Simulation summary

optB88-vdW//rev-vdW-DF2 run on dissociation of adsorbed CH3CHOH into adsorbed CH3CHO and H on Ir(111) (remark: not checked against measurements) finished: reaction energy E_rxn, non-interacting separate adsorbates = 0.00 eV
r2SCAN + spin-orbit coupling run on CsCl-type ReTi (remark: not checked against measurements) finished: ρ₀λ figure of merit in the constant-mean-free-path approximation = 6.66 ×10⁻¹⁶ Ω m²
r2SCAN-D4//ωB97X-D3(BJ) run on product complex of the gas-phase ligand exchange Ru(CH3)Cp(CO)2 + AlH3 → RuHCp(CO)2 + AlH2(CH3), singlet (remark: not checked against measurements) finished: enthalpy minus the summed enthalpies of the isolated reactants, all at 298 K = -127.7 kJ/mol
PBE0-D3(BJ)/SMD//B3LYP-D4 run on aqueous cleavage of the Si-O bond of Si(OH)2-O in the ring Si(OH)2O(SiH2O)4 (a cluster model of SiO2) by F⁻, 3 further explicit waters, etchant at 1 mol/L, associative path (remark: this method missed its lab check) finished: ΔG‡ at 25 °C (maximum rise in G from the reactants or any prior minimum) = 57.8 kJ/mol, log10 of the pseudo-first-order Eyring rate constant per bond in s⁻¹ at 25 °C and 1 mol/L etchant = 2.7
rev-vdW-DF2//r2SCAN+rVV10 run on bare (100) face of TiN, bis(cyclopentadienyl)ruthenium adsorbed on a full inhibitor layer of butanethiol (bound by BuSH → C4H9S* + ½ H2; 5.6 per nm²), less one molecule per cell,, 1.78 nm² cell (remark: not checked against measurements; the reference layer relaxed to a lower form) finished: molecular adsorption energy (negative if bound) = -0.47 eV
r2SCAN+rVV10 run on rutile-type TiO2–HfO2 superlattice with (100) interfaces, 1 and 1 cation planes in turn, stress-free, space group Cmm2, the ideal rutile cell's axes (remark: not checked against measurements; undoped rutile TiO2 comes out much too soft) finished: average a-axis polar displacement of titanium atoms = 0.000 Å, average Ti polar off-centering along b = 0.000 Å, mean polar off-centring of titanium along the c axis = 0.209 Å
rev-vdW-DF2//r2SCAN+rVV10 run on clean tungsten (110) surface, reaction Mo(C6H6)2 → C12H11Mo* + H* (by C-H scission) at a full inhibitor layer of bis(dimethylamino)dimethylsilane (bound by SiMe2(NMe2)2 → SiC4H12N* + C2H6N*; 1.3 per nm²), 1.48 nm² cell (remark: not checked against measurements; a structure isn't fully relaxed; the inhibitors move aside, over an unknown barrier) finished: apparent barrier (transition state vs. separated reactants) = 0.67 eV, shift of the transition-state energy by the inhibitor, inhibited less uninhibited surface, each at its best site = 3.86 eV, reaction energy to the adsorbed products, relative to the separated reactants = 0.11 eV
r2SCAN+rVV10 run on O dangling bond (backed by two Hf) with Cl in place of the O near the interface of amorphous HfO2 on monolayer WSe2, 1.5 Å into the amorphous HfO2 from interface 1 (remark: one site in one model; not checked against measurements) finished: passivation reaction energy (negative if exothermic) exchanging atoms with Cl2 molecules and O2 molecules (Fermi level at mid-gap of monolayer WSe2) = 1.47 eV
ωB97M-V without VV10//ωB97X-D3(BJ) run on gaseous TiCl4(NH3), name: amminetetrachlorotitanium (remark: not checked against measurements) finished: static isotropic electronic polarizability α_iso = 16.2 Å^3
r2SCAN+rVV10 run on SiMe3Cl adsorbed on Ru(0001), with a full layer of H in fcc hollows, coverage 0.99 per nm², intact (remark: not checked against measurements) finished: E_ad (negative values indicate attraction to the surface) = -0.43 eV
binary-encounter-Bethe (BEB) theory on Hartree-Fock orbitals with an ωB97M-V threshold run on gaseous NI2, name: nitrogen diiodide (remark: not checked against measurements; its ionization threshold is unsure) finished: 70 eV total electron ionisation (EI) cross-section = 11.9 Å², 100 eV total electron ionisation (EI) cross-section = 11.0 Å², 200 eV total electron ionisation (EI) cross-section = 8.11 Å², 500 eV total electron ionisation (EI) cross-section = 4.51 Å², 1000 eV total electron ionisation (EI) cross-section = 2.68 Å²
rev-vdW-DF2//r2SCAN+rVV10 run on amorphous Si3N4 with 4.3 NH2 and 4.3 NH per nm², tetrakis(dimethylamido)titanium adsorbed on a full inhibitor layer of acetylacetone (enol) (bound by Hacac + NH2* → C5H7O2* + NH3; 3.4 per nm²), 1.16 nm² cell (remark: not checked against measurements; one patch of a glass that a learned potential made; the slab has a lower form) finished: molecular adsorption energy (negative if bound) = -0.66 eV
DD-PBE0 on r2SCAN+rVV10 geometries run on perovskite SrTiO3:Ca (4 Ca_Sr per 8 f.u.), one quasi-random cell, (001) film clamped to the lattice of LaNiO3, space group Pm (remark: not checked against measurements; for one orientation of the dopants) finished: calculated band gap = 3.72 eV
r2SCAN+rVV10 run on bare Si0.5Ge0.5(100), with buckled dimers (p(2×2)), reaction Ge2H6 → GeH3* + GeH3*, 1.22 nm² cell (remark: one random arrangement of the alloy) finished: interatomic distance across the newly formed Ge–Si bond in the relaxed product = 2.38 Å, length of the new Ge-Ge bond in the product = 2.42 Å
r²SCAN run on InGaZnO4 in the amorphous phase, Ga atom (bonded to 6 O; 3.51 Å from the defect) at an O vacancy holding one H (charge -1; as H on metal; the missing O was bonded to 1 In, 1 Ga and 1 Zn; nearest metals Ga at 1.8 Å, Zn at 2.1 Å, In at 2.6 Å, Zn at 2.7 Å and Zn at 3.3 Å) (remark: not checked against measurements; a learned potential made the glass; it may ionize in a larger cell; metals trap two of the electrons, and in HSE06 such forms are almost never as stable as charge +1; includes a lasting rearrangement of the glass; without the cell's charged background, about 0.2 eV higher per unit of positive charge; with the core hole its sign may differ) finished: initial-state gallium 1s core-electron binding energy minus its mean value in the film without defects = -0.16 eV, initial-state contribution to the Ga 1s binding energy shift, referenced to the same atom with no defect present = -0.08 eV
PBEsol on r2SCAN geometries run on zinc oxide (ZnO) in P63mc, No. 186, deformation-type intrinsic stacking fault (I2) on (0001) finished: potential energy offset for electrons across the fault, cation-face side minus anion-face side = -0.145 eV
ωB97M-V//ωB97X-D3(BJ) run on gas-phase dissociative electron attachment e⁻ + SnMe2 → SnMe + CH3⁻ (remark: not checked against measurements) finished: minimum energy thermochemically required for the reaction at 0 K = 2.31 eV
ωB97X-D3(BJ) run on insertion MoCl5(g) + SiCl2(g) → Mo(SiCl3)Cl4(g) finished: q_Hirshfeld(Mo) in the product = 0.51 e, q_Hirshfeld(Si) in the product = 0.23 e
r2SCAN + Boltzmann transport with a constant mean free path run on RhLi4H4 in I4/m, No. 87, r2SCAN structure (remark: this method missed its lab check; a component's sign depends on the scattering that is assumed) finished: ordinary R_H (B ∥ a, B → 0, 295 K) = -0.481 ×10⁻¹⁰ m³/C, ordinary weak-field Hall coefficient at 295 K with the field along the c axis (negative for electron-like carriers) = -9.01 ×10⁻¹⁰ m³/C, low-field ordinary Hall constant at 295 K, averaged over field directions (positive if hole-like) = -3.32 ×10⁻¹⁰ m³/C
RPBE//r2SCAN+rVV10 run on initially clean Pt(111) after adsorption of 11.2 I atoms per nm², removal of one surface atom as PtI2(g), 0.80 nm² cell (remark: not checked against measurements; a rebuilt layer, which a real surface needn't reach; an upper bound) finished: energy cost of removal at the easiest site found, with any ligands abstracted from the surface = 1.59 eV
rev-vdW-DF2 run on surface reaction CHNC_ads → CH_ads + CN_ads over Mo(111) (remark: not checked against measurements) finished: reaction energy E_rxn, non-interacting separate adsorbates = -0.98 eV
r2SCAN-D4//ωB97X-D3(BJ) run on gas-phase reaction HfCl4 + SiF(OH)(OSiH3)2 → Hf(OSiF(OSiH3)2)Cl3 + HCl, second reactant: a molecular model of a silanol beside a fluoride; surface modeled: silica (remark: not checked against measurements) finished: 298 K reaction enthalpy = -6.4 kJ/mol
r²SCAN run on Mo at the Σ11 (113)[1-10] symmetric tilt grain boundary of fcc Cu, substituting for Cu 1.2 Å from the boundary plane, one solute atom per 0.85 nm² (remark: this method missed its lab check) finished: segregation energy ΔE_seg from a bulk Cu substitutional site (negative if bound) = -0.05 eV
DFT-LDA run on wurtzite Al0.75Sc0.25N with B on 8.33% of the cation sites, stress-free, one quasi-random Al32Sc12B4N48 cell finished: basal-plane static dielectric constant at fixed strain = 10.25, static dielectric constant along c at fixed strain = 12.81